DFT results

ferroelectric LiTaO3 (space group #161), yttrium dopant on a lithium site, with the pure elements as reservoirs by rev-vdW-DF2 with HSE06 band edges (remark: not checked against measurements) → formation energy with Fermi level in mid gap -3.90 eV, most stable charge with Fermi level in mid gap 2 e
the Σ57 (227)[1-10] symmetric tilt grain boundary in CsCl-type NiAl by LAK + Landauer transport (remark: the same calculation in r2SCAN missed its lab check on pure metals' clean boundaries) → specific resistance 0.550 fΩ m², mean electron reflection probability 35.7 %, Landauer conductance per area 0.6486 ×10¹⁵ S/m²
gaseous SF5⁻, singlet, anion of: sulfur pentafluoride by ωB97X-D3(BJ) → Hirshfeld charge on the S atom 0.34 e, least positive Hirshfeld charge on one F atom -0.29 e, most positive Hirshfeld charge on one F atom -0.16 e
dissociation of adsorbed CH3CNHCH3 into adsorbed CH3CNHCH2 and H on Rh(111) by optB88-vdW//rev-vdW-DF2 (remark: not checked against measurements) → reaction energy (each species adsorbed separately) 0.10 eV
Cl in the symmetric tilt Σ3(112)/[1-10] GB of fcc Cu, substituting for Cu 3.2 Å from the boundary plane, one solute atom per 0.63 nm² by DFT-r2SCAN (remark: this method missed its lab check) → segregation energy from a substitutional site in bulk Cu (negative if bound) -0.41 eV
gas-phase reaction W(CF3)F5 → WF5 + CF3 by PBE0-D3(BJ) → W-C distance to the leaving ligand in the reactant 2.218 Å, total Wiberg-Mayer bond order to the leaving ligand 0.70, relaxed force constant of the bond that breaks 215 N/m, Bader charge on the leaving ligand in the reactant -0.32 e, electronic dissociation energy to unrelaxed fragments 226 kJ/mol
single substitutional Ru impurity in the surface plane of Ti(0001) by RPBE on rescaled rev-vdW-DF2 geometries (remark: the same calculation in rev-vdW-DF2 missed its lab check on pure metals; magnetic, but relaxed without spin) → substitution energy (Ru taken from solid Ru, Ti returned to solid Ti) -0.96 eV, segregation energy (from the like site 4.5 Å deep, negative if this site is favored) -0.52 eV
isolated neutral O–Ti atom pair, lowest electronic state found, head-on collision, by centre-of-mass energy by scalar-relativistic Hartree-Fock (remark: not checked against measurements) → distance of closest approach (at 1 eV) 1.305 Å, distance of closest approach (at 3 eV) 1.248 Å, distance of closest approach (at 10 eV) 1.119 Å, distance of closest approach (at 30 eV) 0.944 Å, distance of closest approach (at 100 eV) 0.737 Å, distance of closest approach (at 300 eV) 0.558 Å